c-Zr3N4 (I-43d), +1% biaxial strain in the (110) plane, other dimensions held | HSE06 | minimum optical phonon frequency ω_min at the Γ point (imaginary modes negative): 122.0 1/cm
VReS3Te (P3m1) | PBEsol (remark: doubtful: it includes the strain energy of another functional's geometry) | ΔE_f: -0.58 eV/atom